r2SCAN+SOC run on Mg4RhAu (space group P4/mmm) (remark: doubtful: it includes the strain energy of another functional's geometry) finished: energy of formation = -0.45 eV per atom
DFT (LDA) run on ordered Hf0.25Ti0.75C (space group Pm-3m, #221) finished: energy of formation = -0.94 eV per atom